Within optB88-vdW, CaO6PbTi2 (P4mm, no. 99) is found to have a formation energy of -3.1 eV/atom.
Within DFT-HSE06, PtCo2Ni2Al5 (R3m) (remark: doubtful: it includes the strain energy of another functional's geometry) is found to have a formation energy of -0.8 eV/atom.
Within MACE-MPA-0 (machine-learned potential), VMnFeSn (F-43m) is found to have a formation energy of 0.0 eV/atom.
AuBiIn2Se2 (I-4m2, no. 119) was studied in DFT-HSE06, where its formation energy equals -0.2 eV/atom.
Within PET-OMAD-S (machine-learned potential), Cd2Hg2MgSe5 (C2/m, no. 12) is found to have a formation energy of -0.5 eV/atom.
Within DFT-r2SCAN, Co3Ni3V2 (Pmmm, no. 47) (remark: doubtful) is found to have a formation energy of -0.1 eV/atom.
MnNi8Pt2 (C2/m, no. 12) was studied in SevenNet-0 (machine-learned potential), where its formation energy equals 0.0 eV/atom.
Ge8Bi2AsP3 (Pm) was studied in r²SCAN+rVV10, where its formation energy equals 0.2 eV/atom.
BaIrGa2 (Cmcm) was studied in DFT-r2SCAN, where its formation energy equals -0.6 eV/atom.
Within DFT-HSE06, CoHfIn5 (P4/mmm, no. 123) is found to have a formation energy of 0.0 eV/atom.
Cs2I5In (P4/mmm, no. 123) was studied in r²SCAN+SOC, where its formation energy equals -1.4 eV/atom.
Within rVV10, C12H16NiO2Te8 (P-1) is found to have a formation energy of 0.0 eV/atom.
Within OFR2, ZrSnPt2Se8 (C2/m) (remark: doubtful: it includes the strain energy of another functional's geometry) is found to have a formation energy of -0.7 eV/atom.
Within DFT-r2SCAN, ScMnSi (P4/nmm) is found to have a formation energy of -0.7 eV/atom.
AlCSc2Sn (P4/mmm, no. 123) was studied in DFT-r2SCAN, where its formation energy equals -0.6 eV/atom.
Within DFT-PBEsol, Co5Pt4 (I4/mmm, no. 139) is found to have a formation energy of -0.1 eV/atom.
Within MACE-MPA-0 (machine-learned potential), Au4HfHg (C2/m, no. 12) (remark: doubtful: it relaxed to a cell whose proportions differ from the given one's by over 8%) is found to have a formation energy of -0.3 eV/atom.
Within DFT-r2SCAN, CrRu2 (C2/m) is found to have a formation energy of 0.2 eV/atom.
Within DFT-HSE06, AsCdCuGe2P3 (P1, no. 1) (remark: doubtful: it includes the strain energy of another functional's geometry) is found to have a formation energy of 0.0 eV/atom.
B2Rh (Pmmn, no. 59) was studied in vdW-DF-cx (remark: doubtful: it includes the strain energy of another functional's geometry), where its formation energy equals -0.1 eV/atom.
Within optB88-vdW, CoIrSi (P63/mmc, no. 194) (remark: doubtful: it includes the strain energy of another functional's geometry) is found to have a formation energy of -0.3 eV/atom.
HfZrS2Se2 (Cm) was studied in r²SCAN+rVV10, where its formation energy equals -1.7 eV/atom.
Within OFR2, CaZnAs (C2/m) is found to have a formation energy of -0.8 eV/atom.
MoN4Na2Si (I-4, no. 82) was studied in DFT (LDA) (remark: doubtful: it includes the strain energy of another functional's geometry), where its formation energy equals -0.9 eV/atom.